DFT results

ordered InP0.25Sb0.75 [P3m1, #156] (in the In4AsSb3 lattice) was studied in vdW-DF, where its calculated band-gap energy equals 0.00 eV.
BaO2 [Cmcm] was studied in B3LYP, where its calculated band-gap energy equals 4.47 eV.